Calculated properties

r2SCAN+rVV10 run on C30H24Mo4N6Ni2O14 (P-1, #2) finished: cell volume per atom = 10 Å3/atom